{"compound": "WAl4", "space_group": "Cm", "method": "rVV10", "atomic volume [Å3/atom]": 16.3}